Sc3InN4 (P4/mmm), +1.5% uniaxial strain along [001] | r²SCAN+SOC | computed lowest direct band-gap energy E_dir: 0.725 eV
TaMoRu3Rh3 (P-6m2) | PET-OMAD-S (machine-learned potential) | single-crystal elastic constant C44: 127.7 GPa | isotropic Poisson ratio (VRH): 0.286 | longitudinal acoustic velocity (polycrystalline average): 5.955 km/s | vt (polycrystal): 3.258 km/s | Debye temperature ΘD from the average sound velocity: 449.2 K
TiPd7 (Fm-3m) | optB86b-vdW | cell volume per atom: 14.8 Å3/atom
tetragonal BaIr₂Si₂ (I4/mmm, No. 139) | r2SCAN | c-axis resistivity–mean free path product: 22.22 10⁻¹⁶ Ω m²
rhombohedral F₆MnNi (R3̄, No. 148) | r2SCAN | net magnetic moment μ: 0.62 μB/atom; vs experiment: saturation moment per atom = 0.569 μB (LiSbF6 type, 4.2 K, magnetization vs 1/H)
rhombohedral Ba₃O₄Zn (R3̄c, No. 167) | MACE-MPA-0 (machine-learned potential) | cell volume per atom: 19.4 Å3/atom
tetragonal Ag₂Al (I4/mmm, No. 139) | SevenNet-0 (machine-learned potential) | cell volume per atom: 17.0 Å3/atom
trigonal BaILuO₆ (P312, No. 149), (0001) biaxial strain, ε = +2% | HSE06 | frequency of the lowest Γ-point optical mode (negative values denote imaginary frequencies): 83.77 1/cm
cubic AgGaY₂ (Fm3̄m, No. 225) | r²SCAN+SOC | computed Eg: 0.00 eV
rhombohedral Cu₂MgSe₂ (R3̄m, No. 166) | PET-OMAD-S (machine-learned potential) | compression modulus: 72 GPa
WPdNi (Cmcm) | PET-OMat-S (machine-learned potential) | compression modulus: 237 GPa
trigonal AlGa₂In₃Sb₆ (P31m, No. 157) | PBEsol+D3 (remark: doubtful: it includes the strain energy of another functional's geometry) | E_mix (ref. InGaSb₂ and InAlSb₂, both P3m1): 1.302 meV/atom
tetragonal LaY₄ (I4/m, No. 87) | r2SCAN | cell volume per atom: 34.1 Å3/atom
AuAlS2 (R-3m) | r²SCAN+D4 | formation enthalpy: -0.91 eV per atom
tetragonal ordered In₀.₂₅Ga₀.₅Al₀.₂₅P (I4̄2m, No. 121) | HSE06 | formation enthalpy: -0.51 eV per atom
rhombohedral H₂HfSe (R3m, No. 160) | BLYP | frequency of the lowest Γ-point optical mode (negative values denote imaginary frequencies): 152.3 1/cm
BaSn2Te3 (P-3m1) | PBEsol | Debye temperature ΘD from the average sound velocity: 198.2 K
Ba2ZnSbO6 (Fm-3m), on the lattice of Ba2MgSbO6 | PBEsol | DOS near EF (about ±0.2 eV): 0.955 states/eV per atom
orthorhombic In₃PdPt₂Zn₃Zr₃ (Imm2, No. 44) | r2SCAN | cell volume per atom: 17.9 Å3/atom
rhombohedral CaCd₃Te₅Zn (R3m, No. 160) | PET-OMat-S (machine-learned potential) (remark: without LO-TO splitting) | ω_max(Γ): 217 1/cm
orthorhombic NbNi₂ (Cmcm, No. 63) | r²SCAN+rVV10 | cell volume per atom: 12.9 Å3/atom
tetragonal lanthanum orthoantimonate (I4₁/a, No. 88) | AM05 | conduction-band effective mass: 0.46 m0
cubic InIrRhTi (F4̄3m, No. 216) | HSE06 | DOS near EF (about ±0.2 eV): 0.624 states/eV per atom
α-cristobalite silica, (100) biaxial strain, ε = +2% | r²SCANh | computed Eg: 7.05 eV; vs experiment: unstrained SiO2 (phase not stated): band gap = 9.0 eV (300 K)
tetragonal IrO₄W (I4₁md, No. 109) | TM | DOS near EF (about ±0.4 eV): 0.463 states/eV per atom
orthorhombic ordered Sc₀.₅In₀.₅N (Pmn2₁, No. 31) | r2SCAN (remark: without LO-TO splitting) | ω_max(Γ): 626 1/cm
orthorhombic ordered Ga₀.₂Al₀.₈P₀.₂As₀.₈ (Imm2, No. 44) | PET-MAD-S 1.6 (machine-learned potential) | cell volume per atom: 22.4 Å3/atom
cubic barium aluminum tantalate (Fm3̄m, No. 225) | evGW0@PBEsol | computed Eg: 5.55 eV
rhombohedral GeO₆Y₂Zn (R3̄, No. 148) | SevenNet-0 (machine-learned potential) | cell volume per atom: 11.7 Å3/atom
B2 nickel monoaluminide, [110]–[001] shear strain: +3% | LAK | DOS near EF (about ±0.2 eV): 0.434 states/eV per atom | mean Fermi speed: 6.714 10⁵ m/s | energy relative to the unstrained structure: 4.689 meV/atom | σ_shear: 4.108 GPa
orthorhombic Lu₂MgO₄ (Imma, No. 74) | DD-RSH-CAM | computed Eg: 6.83 eV
rhombohedral BeMn₃Se₄ (R3m, No. 160) | HSE06 (remark: not the ground state) | formation enthalpy: -0.93 eV per atom